Calculated properties

zinc-blende indium arsenide, Zn-on-In substitution / DD-RSH-CAM / r_min(Zn–As), charge state q = -1: 2.49 angstrom / off-center displacement of Zn (charge state -1): 0.03 angstrom